Computed values

formula	space group	case	functional	remark	density of states within about 0.4 eV of the Fermi level [states/eV per atom]
Al3Ga2PtSc3	P-62m, No. 189	neutral Sc on the Ga site (ScGa), 27-atom simulation cell	DFT (PBEsol)	doubtful: the average over energy may be far from the value at the Fermi level itself, and can even change the other way	0.495
Pd3RhCa4	P4/mmm, No. 123	neutral missing Pd atom (VPd) (site 2 of 3), 32-atom simulation cell	hybrid DFT (HSE06)	-	0.309
Pt3TeSSe4	P3	-	r2SCAN+rVV10	-	0.234
Zn4Ag	I4/mmm, No. 139	-	HISS	doubtful	0.205
Sn3Rh6SrAs	P-6m2, No. 187	neutral missing Sn atom (VSn), 33-atom simulation cell	HSE12s	-	0.417
ZrRh8Sb2	Immm	neutral H interstitial, 33-atom cell	hybrid DFT (HSE06)	-	0.512
InZnAuSc	F-43m, No. 216	Ga at the Zn position (GaZn), 1 out of 8	DFT (r2SCAN)	-	0.340
Ti3N	R-3c	neutral Ti vacancy, 32-atom cell	hybrid DFT (HSE06)	-	0.519